DFT results

the reaction H2* + F* → HF* + H* on Rh(111) precovered with 11.9 F per nm², 1.01 nm² cell by harmonic transition-state theory on r2SCAN+rVV10//rev-vdW-DF2 (remark: the same calculation in rev-vdW-DF2 missed its lab check on clean surfaces' barriers; the slab's lower magnetic state isn't used) → common logarithm of the rate constant of the forward reaction in s⁻¹ per site, at 200 °C and unit coverages 9.9, common logarithm of the rate constant of the forward reaction in s⁻¹ per site, at 300 °C and unit coverages 10.3, common logarithm of the rate constant of the forward reaction in s⁻¹ per site, at 400 °C and unit coverages 10.6
the reaction Ru(CH3)Cl(CO)3* + H* → RuCl(CO)3* + CH4* on Al/Ru-terminated RuAl(110) by harmonic transition-state theory on rev-vdW-DF2 (remark: this method missed its lab check on barriers; a much lower path may exist) → common logarithm of the rate constant of the forward reaction in s⁻¹ per site, at 200 °C and unit coverages -4.6, common logarithm of the rate constant of the forward reaction in s⁻¹ per site, at 300 °C and unit coverages -1.3, common logarithm of the rate constant of the forward reaction in s⁻¹ per site, at 400 °C and unit coverages 1.1, log10 of the reverse rate coefficient in s⁻¹ per surface site at 300 °C, for unit coverages of the reacting species -2.0
InP [F-43m], recoiling P atom, bonded to 4 In, 144-atom cell at 0 K, kicked about 3° off [100], 52° from pointing at a bonded neighbour, on a line that passes 1.9 Å from the In atom 4.5 Å ahead by r2SCAN molecular dynamics (remark: not checked against measurements) → stored defect energy after relaxation (10.9 eV PKA) 5.86 eV, stored defect energy after relaxation (11.9 eV PKA) 6.03 eV
threefold-coordinated Si atom (O_3≡Si•) near the interface of SiO2 on Si(001) (model 4), 3.3 Å into the amorphous SiO2 from interface 1, total charge 0, reaction: Si• + HF → Si-F + H by HSE06 hybrid DFT (remark: one path at one site in one model; the released atom ends up bonded, not free; the reactants have a lower arrangement; not checked against measurements) → forward activation energy 0.70 eV
aluminum nitride, Ge–N complex (Ge_Al–N_i), charge +1, spin 1/2, about Cs symmetry, nucleus: N with 1 N at 1.34 Å and 3 Al at 1.85 to 2.22 Å, part of the defect, 1.34 Å from the atom with the most spin by PBEsol on HSE06 geometries → isotropic ¹⁴N hfcc 2.56 MHz, ¹⁴N dipolar HFCC A_dip (A∥ = A_iso + 2A_dip) 15.3 MHz, ¹⁴N quadrupole coupling constant e²qQ/h -4.48 MHz, ∫(ρ↑ − ρ↓) dV over the atom's Voronoi cell 0.259 electrons
H interstitial near the 4H-SiC(11-20)/nitrided SiO2 interface, site in a-SiO2 at 4.9 Å from interface no. 2, bound to 1 O in the +1 state and to 1 Si in the -1 state by TASK (remark: one site in one model; its depth differs with its charge; the same calculation in HSE06 missed its lab check) → effective correlation energy U_eff at charge state 0 -0.77 eV
a 3-atom Mg cluster on Co(0001), lowest form found, unreacted with the surface by r2SCAN+rVV10 (remark: this method missed its lab check) → energy released per atom when isolated adatoms aggregate into the cluster (positive if exothermic) -0.07 eV, dissociation energy for loss of one atom as an isolated adatom -0.10 eV, E_form per atom (vs. bulk metal) -0.46 eV, mean adsorption energy per atom relative to free atoms (positive = exothermic) 2.27 eV
zircon-type ZrSiO4, P–vacancy complex (P_Si–V_Si), charge -3, atom: O with 2 Zr at 1.91 to 1.99 Å, 1.8 Å from the defect by HSE06 ΔSCF on r2SCAN geometries (remark: such values missed their lab check) → ΔBE(O 1s) vs. defect-free bulk -3.08 eV